Crystal & Symmetry & Theory & Remark & E$_{form}$ [eV per atom] \\
\hline
AsGa$_4$NP$_2$ & Pmm2, #25 & DFT-r2SCAN & - & -0.4 \\
Ni$_2$Te & P6$_3$/mmc, #194 & DFT-PBEsol & - & 0.0 \\
W2IrCo & I4/mmm & RPA@r²SCAN & - & -0.1 \\
GePdZr & P$\bar{6}$2m, #189 & DFT-PBEsol & - & -0.9 \\
C$_2$GaSeTi$_4$ & P$\bar{6}$m2, #187 & DFT-HSE06 & - & -1.1 \\
Mg$_3$S$_2$Se & Immm, #71 & r²SCAN-L & - & -1.5 \\
CuHf$_3$Ru$_2$ & P4/mmm, #123 & r²SCAN+rVV10 & - & -0.6 \\
Lu4O4HF3 & Pm & DFT-HSE06 & - & -3.6 \\
ordered ZrSe$_{1.5}$Te$_{0.5}$ & P$\bar{6}$m2, #187 & rVV10 & - & -1.0 \\
Rh3Ag2Sb & P-3m1 & vdW-DF-cx & doubtful: it includes the strain energy of another functional's geometry & 0.0 \\
NaZnSb & P63/mmc & DFT-PBEsol & - & -0.3 \\
ordered CaGa$_{1.5}$Al$_{0.5}$ & Cm, #8 & BEEF-vdW & - & -0.4 \\
Al$_3$Co$_2$Ti & P4/mmm, #123 & OFR2 & - & -0.5 \\
Cu$_2$MgS$_4$Si & I$\bar{4}$2m, #121 & PET-OMat-S (machine-learned potential) & - & -0.7 \\
Mo$_3$NbS$_2$Se$_6$ & P3m1, #156 & rVV10 & - & -0.7 \\
YAgS2 & C2/m & revTPSS & doubtful: it includes the strain energy of another functional's geometry & -1.3 \\